- RhNiF<sub>6</sub> (R-3), -1.2% biaxial strain in the (0001) plane: MS0 net magnetic moment μ 0.4 Bohr magnetons per atom
- NiAs-type MgS (P63/mmc): DFT-PBEsol highest Γ-point phonon frequency of the simulation cell 410.4 cm⁻¹
- SnAu<sub>3</sub>CuSc (R3m): GAM formation enthalpy -0.2 eV per atom
- AlMn<sub>2</sub>Ge (I4mm): DFT (LDA) (remark: doubtful: the average over energy may be far from the value at the Fermi level itself, and can even change the other way) N(E) within ~0.2 eV of E<sub>F</sub> 0.618 states/eV per atom
- La2AuSi3 (P-6m2): DFT-PBEsol elastic tensor component C<sub>33</sub> 127.4 GPa, elastic tensor component C<sub>44</sub> 62.41 GPa, Drude plasma energy ħω_p averaged over directions 3.790 eV, basal-plane Drude plasma energy ħω_p 4.436 eV, intraband plasma energy for polarisation parallel to the c axis 1.933 eV, direction-averaged resistivity scaling figure of merit (ρ<sub>0λ</sub>) 17.38 10⁻¹⁶ Ω m²
- Sr<sub>3</sub>S<sub>2</sub>Te (P-3m1), on the lattice of Ba3S2Te: DFT-r2SCAN nearest-neighbor distance averaged over all atoms 3.284 Å, mean Sr-site bond distance (CN = 6) 3.317 Å
- In<sub>2</sub>CuAgNi<sub>2</sub> (P3m1), -3% biaxial strain in the (11-20) plane: DFT-HSE06 computed E<sub>g</sub> 0.0 eV
- IrTaSi (F-43m), -4.5% uniaxial strain along [111], other dimensions held: DFT-r2SCAN lowest ω<sub>opt</sub>(Γ) (< 0 if imaginary) 214.3 cm⁻¹
- cubic CdS (F-43m), +3% shear strain between [110] and [001]: r²SCAN0 computed E<sub>g</sub> 3.0 eV; vs lab value: unstrained CdS (sphalerite, F-43m): band gap = 2.4 eV
- ZnMgNaRbAs<sub>2</sub> (Pmm2): vdW-DF2 mean atomic volume 28 Å^3/atom
- Zn<sub>2</sub>Pd<sub>2</sub>MgBa (P-3m1), -0.5% biaxial strain in the (11-20) plane: DFT-r2SCAN strain perpendicular to the (11-20) plane 0.520 %
- Pt<sub>5</sub>Mn (Cmmm): WC N(E) within ~0.2 eV of E<sub>F</sub> 1.074 states/eV per atom, degree of spin polarisation around E<sub>F</sub> 21.64 %, highest spin magnetic moment among all atomic sites 3.769 Bohr magnetons
- AgKF<sub>6</sub> (R-3m), at 1.5 GPa: DFT-HSE06 computed lowest direct band-gap energy E<sub>dir</sub> 3.429 eV
- BaWO4 (P21/m): Hartree-Fock (remark: doubtful: it includes the strain energy of another functional's geometry) energy difference ΔE with respect to the I41/a phase 164.8 meV per atom
- Zn<sub>4</sub>CdS<sub>3</sub>Te<sub>2</sub> (R3m), -0.75% biaxial strain in the (11-20) plane: DFT-PBEsol mean atomic volume 23 Å^3/atom
- Rb2InBiIBr5 (P1): DFT-PBEsol formation enthalpy -1.2 eV per atom
- Ga<sub>2</sub>AlLa<sub>3</sub>Sr<sub>3</sub>Si<sub>3</sub> (C2): PET-OMat-S (machine-learned potential) (remark: without LO-TO splitting) top zone-centre optical mode 311 cm⁻¹
- AgYS<sub>2</sub> (Pmm2): DFT-HSE06 (remark: doubtful: it includes the strain energy of another functional's geometry) formation enthalpy -1.4 eV per atom
- TiIr3 (Pm-3m), on the lattice of TiNi3: DFT-r2SCAN intrinsic resistivity at 300 K 5 μΩ-cm
- TiSi<sub>2</sub>C<sub>3</sub> (P3m1), -3% uniaxial strain along [0001]: DFT-PBEsol mean atomic volume 11 Å^3/atom
- NaO<sub>3</sub>At (R3c): DFT-PBEsol formation enthalpy -1.0 eV per atom
- InLaMg<sub>2</sub>Si (I4mm): PET-OMat-S (machine-learned potential) formation enthalpy -0.4 eV per atom
- HfTaS3Se (P3m1): r²SCAN+rVV10 formation enthalpy -1.5 eV per atom
- ScGe2SbS5 (Cm): PET-OMat-S (machine-learned potential) lowest ω<sub>opt</sub>(Γ) (< 0 if imaginary) -91.49 cm⁻¹
- Zr<sub>6</sub>N (P-31m): DFT-r2SCAN formation enthalpy -0.6 eV per atom
- SnPt<sub>5</sub> (P-62m): DFT-HSE06 lowest ω<sub>opt</sub>(Γ) (< 0 if imaginary) 35.36 cm⁻¹
- Sc6Ga2N (Fm-3m), +1% biaxial strain in the (001) plane: DFT-HSE06 computed E<sub>g</sub> 0.0 eV
- Al<sub>2</sub>GaAs<sub>3</sub> (C222): PET-OMAD-S (machine-learned potential) (remark: without LO-TO splitting) top zone-centre optical mode 369 cm⁻¹
- OF<sub>2</sub> (I4<sub>1</sub>/amd), at 0.5 GPa: HSE06+D3 computed E<sub>g</sub> 6.0 eV
- ZnPtTaLi (F-43m): DFT-r2SCAN computed lowest direct band-gap energy E<sub>dir</sub> 1.456 eV
- AlGaPbO<sub>4</sub> (P4/nbm): DFT-r2SCAN electron effective mass 0.71 mₑ
- AuLaSrSTe<sub>2</sub> (Cmcm): r²SCAN+rVV10 mean atomic volume 29 Å^3/atom